Task: estimate the rev-vdW-DF2//r2SCAN+rVV10 result for the reaction HCl(g) → Cl(surface) + 1/2 H2(g) on Cl-covered Al(110) at a coverage of 13.3 Cl atoms/nm², starting from the clean surface (surface unit cell of 0.90 nm²) (remark: r2SCAN+rVV10 missed its lab check; a rebuilt layer, which a real surface needn't reach).
Answer: average ΔE of reaction over the coverage range from zero to the present coverage -1.38 eV